At the DD-RSH-CAM level, ZnMg3O4 (Pmmm, orthorhombic) (-3% [010] uniaxial strain, lateral dimensions fixed) shows a computed energy gap of 6.93 eV. At the LDA level, H3OI (R3m) (remark: doubtful: it relaxed to a cell whose proportions differ from the given one's by over 8%) shows a computed energy gap of 3.67 eV. At the HSE06+D3(BJ) level, GeSe (Cmc21) shows a computed energy gap of 0.00 eV. Experiment gives GeSe (orthorhombic, Pnma) a band gap of 1.16 eV. According to HSE06+D3(BJ), Te2Se (R3m, rhombohedral) has a computed energy gap of 0.76 eV. At the DD-PBE0 level, AlIn4PAs4 (Imm2, orthorhombic) (at 1.5 GPa) shows a computed energy gap of 0.79 eV. According to PBEsol+DMFT, TiCd2Sn (P4/mmm) has a computed energy gap of 0.00 eV. According to PBE0, ZnHg2CdTe4 (R3m, rhombohedral) has a computed energy gap of 1.16 eV. According to DD-RSH-CAM, PtBa2Se (P4/mmm, tetragonal) has a computed energy gap of 1.80 eV. According to PBEsol, CdHg3S4 (P-43m) (on the lattice of MgHg3S4) has a computed energy gap of 0.00 eV. At the optB88-vdW level, Pt5Se6Te4 (P3m1, trigonal) (at 1 GPa) shows a computed energy gap of 0.00 eV. According to r2SCAN-L, Al5Ni2IrRu2 (P4mm, tetragonal) has a computed energy gap of 0.00 eV. According to r2SCANh, MgGeP2 (I-42d) has a computed energy gap of 2.20 eV. Experimentally, MgGeP2 (sphalerite, F-43m) has a band gap of 2.0 eV. At the PBEsol0 level, YBaS2F (P4/mmm, tetragonal) shows a computed energy gap of 3.53 eV. According to HSE06, SnGaLa2 (Amm2, orthorhombic) has a computed energy gap of 0.00 eV. According to B3PW91, Al3NP2 (P3m1, trigonal) has a computed energy gap of 1.34 eV. At the HSE06 level, CdHgS2 (Cm, monoclinic) shows a computed energy gap of 1.19 eV. At the HSEsol level, Li6AsSb (P-6m2, hexagonal) shows a computed energy gap of 0.88 eV. According to B3PW91, HgPdTl2Cl6 (C2/m, monoclinic) ([001]–[010] shear strain: +3%) has a computed energy gap of 3.19 eV. At the PBEsol level, YLu3O (Pm-3m, cubic) (at 0.5 GPa) shows a computed energy gap of 0.00 eV. According to HSEsol, brownmillerite Co2Ca2O5 (Ima2, orthorhombic) (remark: not the ground state) has a computed energy gap of 0.00 eV. According to HSE06, TiCa4N4 (P-1, triclinic) has a computed energy gap of 2.50 eV. At the HSE06 level, Zn3Cu2Ta (P4/mmm, tetragonal) shows a computed energy gap of 0.00 eV. At the mBEEF level, Sn3Ge2Si (I-4m2, tetragonal) shows a computed energy gap of 0.00 eV. According to PBEsol, GaLiSeS (I2_12_12_1, orthorhombic) ((001) plane strained biaxially by -1.5%) has a computed energy gap of 2.58 eV.